Mg3TaO4 [Cmmm] by PBEsol (remark: doubtful: a missing or small moment may come from starting with too little spin, or none) => calculated electronic band gap 0.00 eV
CO2 [Cmce], at 0.5 GPa by HSE06+D3 => calculated electronic band gap 8.38 eV
Pt3ZnSb2 [Cmcm] by HSE06 => calculated electronic band gap 0.00 eV
WMoSSe3 [P2_1/m] by rev-vdW-DF2 => calculated electronic band gap 0.83 eV